DFT results

Calculations on Ti3ZrBi2P2 (space group P-3m1) (P3m1 order with 4% unlike pairs) with PET-OMat-S (machine-learned potential) (remark: doubtful: a label or description may not fit the structure that was computed) yield an energy relative to the P3m1 order with 27% unlike pairs of 1.808 meV/atom.